DFT results

When the band of the symmetric C-H stretch of CH2 bonded to C and Zn (mixed with the antisymmetric C-H stretch of CH3 bonded to C; one mode per cell) at the reacting site after the step ZnEt2 → ZnEt* + Et* on bare Rh(111) (1.0 nm² cell) is calculated with DFT (PBEsol) (remark: such values missed their lab check in r2SCAN+rVV10; the product may have lower forms), the harmonic wavenumber is 2953 cm-1.
We ran DFT (PBEsol) on the band of the O-H stretch of OH bonded to Si (one mode per cell) at the reacting site before the step O-SiMe3* + WF6 → O-WF5* + SiMe3F (earlier: SiMe3(NMe2) binds at O-H and loses NMe2 as HNMe2) on SiO<sub>2</sub>(101) (α-cristobalite, 4.9 single silanols/nm²) (cell covering 1.6 square nanometres) (remark: such values missed their lab check in r2SCAN+rVV10) and found that its harmonic wavenumber is 3652 cm-1.
When a complex of a substitutional aluminum atom and fluorine in an interstitial position in germanium-I (at the measured lattice, charge -2, C3v symmetry, local vibrational mode: the 2nd highest of 2, 2-fold degenerate) is calculated with hybrid DFT (HSE06), the harmonic wavenumber (64-site cell, one k-point) is 397 cm-1.
We ran DFT (PBEsol) on the band of the antisymmetric W-F stretch of F bonded to Mo and W (the lower in wavenumber of 2 such; one mode per cell) at the reacting site before the step WF4* → WF3* + F* (earlier: WF6 dissociates at its bond to F, then the fragment gives F to the face) on bare Mo(110) (1.1 nm² cell) (remark: such values missed their lab check in r2SCAN+rVV10) and found that its harmonic wavenumber is 489 cm-1.
We ran r2SCAN+rVV10 on the band of the O-H stretch of weakly hydrogen-bonded OH bonded to Ga and W (one mode per cell) at the reacting site after the step O-WF5* + H2O → O-WF4(OH)* + HF (earlier: WF6 binds at O-H and loses F as HF) on a-InGaZnO<sub>4</sub> surface at a coverage of 6.9 OH/nm² (cell covering 1.2 square nanometres) (remark: such values missed their lab check in r2SCAN+rVV10; one small patch, and a learned potential made the glass; the product may have lower forms) and found that its harmonic wavenumber is 3660 cm-1 and its harmonic wavenumber with D in place of H is 2665 cm-1.
We ran r2SCAN+rVV10 on the band of the symmetric Ti-O stretch of O bonded to three Ru and Ti (mixed with the Ru-O stretch of O bonded to three Ru and Ti; one mode per cell) at the reacting site after the step TiCl4 → TiCl3* + Cl* on Ru(0001), with a quarter layer of O in hcp hollows (2×2) (cell covering 1.0 square nanometres) (remark: such values missed their lab check in r2SCAN+rVV10; the product may have lower forms) and found that its harmonic wavenumber is 617 cm-1.
When a gain peak (mostly the antisymmetric deformation of CH3 bonded to N) in the infrared difference spectrum (after less before, reacting groups only, field normal to the surface, 20 cm-1 line width) of the step SiMe3(NMe2) → SiMe3* + NMe2* on clean (110) surface of tungsten (cell covering 1.1 square nanometres) is calculated with r2SCAN+rVV10 (remark: such values missed their lab check in r2SCAN+rVV10; the product may have lower forms), the harmonic wavenumber is 1475 cm-1.
We ran DFT (PBEsol) on the band of the bend of NH bonded to Hf and two Si (the lower in wavenumber of 2 such; one mode per cell) at the reacting site after the step N-H* + Hf(NMe2)4 → N-Hf(NMe2)3* + HNMe2 on amorphous Si3N4 with 4.3 NH2 and 4.3 NH per nm² (1.2 nm² cell) (remark: such values missed their lab check in r2SCAN+rVV10; one small patch, and a learned potential made the glass; the product may have lower forms) and found that its harmonic wavenumber is 946 cm-1.
When N on O's site next to interstitial H in Cu2O (Pn-3m) (charge 0, Cs symmetry, local vibrational mode: the highest of 5, mainly a stretch of N-H) is calculated with PBEsol at r2SCAN's lattice (remark: the structure may be metastable in r2SCAN), the harmonic wavenumber is 2821 cm-1.
We ran PBEsol at r2SCAN's lattice on Hf on Y's site next to Si on Y's site in cubic Y2O3 (Ia-3) (charge 0, C1 symmetry, local vibrational mode: the 3rd highest of 3) (remark: its lab check passed, but had no case like this) and found that its harmonic wavenumber is 671 cm-1.
When a complex of oxygen replacing arsenic and oxygen replacing arsenic in zinc-blende aluminum arsenide (charge +2, C2v symmetry, local vibrational mode: the 9th highest of 10 found about its light atoms, in a phonon gap) is calculated with DFT (r2SCAN) (remark: its lab check passed, but had no case like this; further local modes may be missing), the harmonic wavenumber is 239 cm-1 and the harmonic wavenumber (¹⁸O in place of ¹⁶O at both of the defect's O) is 237 cm-1.
We ran DFT (r2SCAN) on a complex of aluminum replacing gallium and beryllium replacing gallium in wurtzite gallium nitride (charge 0, Cs symmetry, local vibrational mode: the 7th highest of 8, shared by the defect's Be and Al, in a phonon gap) (remark: its lab check passed, but had no case like this) and found that its harmonic wavenumber is 386 cm-1.
We ran r2SCAN+rVV10 on the band of the antisymmetric C-H stretch of CH2 bonded to two C (one mode per cell) at the reacting site after the step Ru(chd)(CO)3 → Ru(chd)(CO)2* + CO (chd = 1,3-cyclohexadiene) on hydroxyl-terminated α-Al<sub>2</sub>O<sub>3</sub>(0001) (15.3 μ-OH/nm²) (cell covering 1.4 square nanometres) (remark: such values missed their lab check in r2SCAN+rVV10; the product may have lower forms) and found that its harmonic wavenumber is 3060 cm-1, its anharmonic wavenumber (Morse estimate) is 2926 cm-1 and its harmonic wavenumber with D in place of H is 2264 cm-1.
When the band of the bend of OH bonded to Hf and two La (the 3rd highest in wavenumber of 4 such; one mode per cell) at the reacting site before the step O-HfCl3* + H2O → O-HfCl2(OH)* + HCl (earlier: HfCl4 binds at O-H and loses Cl as HCl) on hydroxylated hexagonal La2O3(0001), with 10.0 OH per nm² (1.2 nm² cell) is calculated with rev-vdW-DF2 (remark: such values missed their lab check in r2SCAN+rVV10; one of several forms of this termination; less sure, as it couples to atoms that were held), the harmonic wavenumber is 739 cm-1.
We ran DFT (PBEsol) on the band of the symmetric Ge-H stretch of GeH3 bonded to Ge (one mode per cell) at the reacting site after the step GeH4(g) → GeH3* + H* (at two bonded surface atoms (bare Ge and bare Ge)) on Si(110) with adsorbed H covering the rest of the surface (cell covering 1.3 square nanometres) (remark: the product may have lower forms) and found that its harmonic wavenumber is 2052 cm-1.
We ran HSE06 at r2SCAN's lattice on a complex of nitrogen replacing oxygen and tin replacing hafnium in monoclinic hafnia (P2<sub>1</sub>/c) (charge +2, at a 3-fold site of O, C1 symmetry, local vibrational mode: the only one, mainly a stretch of O-N) (remark: its lab check passed, but had no case like this) and found that its harmonic wavenumber is 1051 cm-1.
We ran DFT (r2SCAN) on Si on In's site next to Zn on In's site in bixbyite In2O3 (Ia-3) (charge 0, C1 symmetry, local vibrational mode: the 4th highest of 4 found about its light atoms, mainly a stretch of O-Si) (remark: its lab check passed, but had no case like this; the structure may be metastable in r2SCAN) and found that its harmonic wavenumber is 712 cm-1, its harmonic wavenumber (³⁰Si in place of ²⁸Si at the defect's Si) is 707 cm-1 and its harmonic wavenumber (¹⁸O in place of ¹⁶O at an O 1.70 Å from the defect's Si) is 697 cm-1.
When Si on Ga's site next to Si on Ga's site in zinc-blende GaP (F-43m) (charge +1, C2v symmetry, local vibrational mode: the 2nd highest of 6, shared by the defect's Si and Si) is calculated with DFT (r2SCAN) (remark: a nearby empty level may soften the modes too much), the harmonic wavenumber is 450 cm-1, the harmonic wavenumber (64-site cell, one k-point) is 444 cm-1 and the harmonic wavenumber (³⁰Si in place of ²⁸Si at both of the defect's Si) is 442 cm-1.
We ran rev-vdW-DF2 on the band of the C-H stretch of CH3 bonded to N (the 3rd highest in wavenumber of 3 such; 2 modes per cell) at the reacting site after the step SiMe3(NMe2) → SiMe3* + NMe2* on bare (100) facet of MgO (cell covering 1.4 square nanometres) (remark: such values missed their lab check in r2SCAN+rVV10; the product may have lower forms) and found that its harmonic wavenumber (intensity-weighted mean) is 2629 cm-1.
We ran r2SCAN+rVV10 on the band of the Al-O stretch of O bonded to Al and Hf (mixed with the Hf-O stretch of O bonded to Al and Hf; one mode per cell) at the reacting site after the step O-H* + HfCl4 → O-HfCl3* + HCl on AlN(10-10) with 1 ML OH atop surface Al and 1 ML H atop surface N (one per site) (cell covering 0.9 square nanometres) (remark: the product may have lower forms) and found that its harmonic wavenumber is 931 cm-1 and its harmonic wavenumber with D in place of H is 935 cm-1.
When sulfur on the zinc site in zinc-blende ZnS (charge +1, Cs but nearly C2v symmetry, local vibrational mode: the highest of 3) is calculated with DFT (r2SCAN), the harmonic wavenumber is 399 cm-1, the harmonic wavenumber (64-site cell, one k-point) is 405 cm-1 and the harmonic wavenumber (³⁴S in place of ³²S at the defect's S) is 394 cm-1.
When N on S's site next to N on S's site in 2H-WS2 (P63/mmc) (2H polytype, at the measured lattice, charge 0, Cs symmetry, local vibrational mode: the 8th highest of 8, mostly of atoms other than the defect's N and N, in a phonon gap) is calculated with DFT (r2SCAN) (remark: its lab check passed, but had no case like this), the harmonic wavenumber is 194 cm-1.